First-principles data

A Zn atom (bonded to 4 O at 1.90 to 2.08 Å) in amorphous InGaZnO_x (In/Ga/Zn molar ratio 5/1/6) (defect-free, quenched sample 7) was studied in DFT-r2SCAN (remark: such values missed their lab check; a learned potential made the glass), where its ⁶⁷Zn NMR quadrupolar coupling parameter C_Q equals -23.6 MHz and its ηQ equals 0.58.
gaseous Hf(iPr)(NMe2)3⁻ (doublet, anion of: tris(dimethylamido)(isopropyl)hafnium) was studied in ωB97X-D3(BJ) (remark: the ion is at best metastable), where its Hirshfeld charge q(Hf) equals 0.51 e, its isopropyl Hirshfeld charge equals -0.37 e, its Hirshfeld charge of the most electron-rich dimethylamido ligand equals -0.39 e, its max. Hirshfeld charge per NMe₂ ligand equals -0.35 e, its Hirshfeld spin population on the Hf atom equals 0.67 and its Hirshfeld spin population of the isopropyl group equals 0.05.
Within DD-PBE0 on r2SCAN geometries, an extra Sn atom in amorphous SiO2 with one OH group per six Si (charge 0, mean over cells) (remark: not checked against measurements; the glass is a bond-switching model; a lower path may be missing) is found to have an Em for migration 10 Å away from the lowest-energy site of 2.84 eV.
Within r2SCAN+rVV10, Re_2 cluster adsorbed on Ta(110) (lowest form found, unreacted with the surface) (remark: this method missed its lab check) is found to have a binding energy per atom relative to isolated adatoms (positive = bound) of -0.07 eV, an E_(N−1) + E1 − EN (adsorbed clusters and isolated adatom) of -0.14 eV, a formation energy per atom relative to the bulk metal of 1.03 eV and a per-atom atomisation energy of the adsorbed cluster into gas-phase atoms, leaving the clean slab of 6.93 eV.
Within DFT-r2SCAN, a Zn atom (bonded to 4 O; 4.00 Å from the defect) at interstitial H (charge -1; as H on metal; nearest metals Zn at 1.6 Å, In at 1.9 Å, Ga at 3.4 Å, Zn at 3.5 Å and Zn at 3.5 Å) in amorphous In-Ga-Zn oxide (In:Ga:Zn = 2:1:2) (remark: such values missed their lab check; a learned potential made the glass; usually not the lowest form at this charge) is found to have a ⁶⁷Zn NMR quadrupolar coupling parameter C_Q of -17.1 MHz and a ηQ of 0.81.
An O atom (bonded to 2 In and 1 Ga; 1.65 Å from the defect) at interstitial H (charge +1; as a hydroxyl; nearest metals Ga at 2.3 Å, Ga at 2.4 Å, In at 2.5 Å, Ga at 3.0 Å and In at 3.0 Å) in amorphous In-Ga-O with In:Ga = 1:2 was studied in DFT-r2SCAN (remark: such values missed their lab check; a learned potential made the glass), where its C_Q(¹⁷O) equals -3.67 MHz and its ηQ equals 0.65.
Within PW6B95-D3(BJ)//ωB97X-D3(BJ), the gas-phase formation of Ta(CH3O)2Cl3 and HCl from Ta(CH3O)Cl4 and CH3OH by protonolysis (remark: the same calculation in ωB97M-V missed its lab check on activation energies) is found to have an activation enthalpy at 298 K relative to the separated reactants on the singlet surface of -9.2 kJ/mol.
Within PBE0-D3(BJ) on r2SCAN+rVV10 geometries, the reaction Ta-N + HCl → Ta-Cl + H-N of one molecule with one Ta-N bond in Ta3N5 with an amorphous structure (at one 2.12 Å bond picked as typical, with the attacked Ta bonded to 6 N, and the leaving N to 4 Ta at angles of 88°, 99° and 171° to the bond) (remark: a learned potential made the glass) is found to have a calculated band gap at Γ of the host cell before the molecule is added of 2.97 eV.
a wurtzite Al0.67Sc0.33N(0001) capacitor with short-circuited Pt(111) electrodes (8 cation planes thick, ordered alloy with zigzag chains of the rarer cation, fcc Pt strained to fit the film, abrupt single-domain model, with Al in place of the metal of the electrode's first plane at its top interface, polarized away from the top interface) was studied in TASK on r2SCAN+rVV10 geometries (remark: not checked against measurements; an electrode reconstructed), where its out-of-plane electric field E_film (negative if opposed to the polarization P) equals 0.3 MV/cm.
Within DFT-r2SCAN, a Fe interstitial (Fe_{i}) in m-HfO2 (net spin 4 μB at charge +2 and 3 μB at charge +1) (remark: the spin is unsure) is found to have a mass-weighted displacement ΔQ between charge states +2 and +1 of 2.04 amu^½ Å and a largest shift in atomic position between the relaxed +2 and +1 charge states of 0.13 Å.
The band of the symmetric N-H stretch of weakly hydrogen-bonded NH2 bonded to Si (one mode per cell) at the reacting site after the step N-H* + N-HfCl3* → (N)2HfCl2* + HCl (earlier: HfCl4 binds at N-H and loses Cl as HCl) on β-Si3N4(0001) with 6.0 NH2/nm² and 6.0 NH/nm² (1.5 nm² cell) was studied in DFT-PBEsol (remark: not checked against measurements; another conformer than in r2SCAN+rVV10; the product may have lower forms; rough, from few k-points), where its infrared band strength per cell, summed over the two in-plane axes equals 110 km/mol.
Within DFT-r2SCAN, a Cd dopant on a Ta site (Cd_{Ta}) in orthorhombic SrBi2Ta2O9 (No. 36) is found to have a no. of unpaired electrons for defect charge +1 of 0.0, a no. of unpaired electrons for defect charge 0 of 1, a no. of unpaired electrons for defect charge -3 of 0.0 and a μ_Cd in the PAW sphere at defect charge state q = 0 of 0.02 μB.
Within r2SCAN+rVV10, ClF3 on GaN(0001) terminated by a 3:1 mix of OH and H2O on the top Ga atoms (coverage 0.95 per nm², intact) (remark: the slab has an unscreened polarization field; the surface is metastable, as it has a lower form; at best metastable, as a reacted form is lower in r2SCAN+rVV10) is found to have a shortest adsorbate–surface Cl–O distance of 2.04 Å, an O-H(surf)···F hydrogen bond length (shortest, H···F) of 1.49 Å and a maximum change in Cl–F bond length upon adsorption of 0.264 Å.
An Al atom (in C2H6Al; bonded to 2 C, and to 2 O of the surface) of reacted AlMe3 (split into C2H6Al (on O) and C2H6 (with CH3 from the slab, with no bond to the surface)) on α-cristobalite-type SiO2(101) with a surface OCH3 concentration of 4.9 × 10¹⁸ m⁻² (coverage 0.61 per nm²) was studied in r2SCAN ΔSCF on r2SCAN+rVV10 geometries (remark: its lab check passed, but had no case like this; its calibration, in a metal, may not carry over; other products may be lower), where its Al 2p3/2 binding energy (referenced to the vacuum level of the adsorbate-free surface, calibrated to one measured line) equals 77.81 eV.
The reaction Ge-S + NH3 → Ge-NH2 + H-S of one molecule with one Ge-S bond in GeS2 with an amorphous structure (at one 2.21 Å bond picked as typical, with the attacked Ge bonded to 4 S, and the leaving S to 2 Ge at an angle of 99° to the bond) was studied in r2SCAN on r2SCAN+rVV10 geometries (remark: not checked against measurements; a learned potential made the glass), where its ΔE(free molecule + empty glass → pre-reaction complex) equals -0.47 eV.
Within r2SCAN+rVV10, the reaction CH3* → CH2* + H* (decomposition of an adsorbed fragment; the group's H moves to a surface As atom that is bonded to its site, and its C atom bonds to a surface In atom that is two bonds from its site) at two bonded surface atoms (In-CH3 and As-H) on otherwise bare InAs(110) (1.57 nm² cell) (remark: this method missed its lab check on barriers) is found to have a ΔE‡ of 3.31 eV and an Ea,rev of 1.42 eV.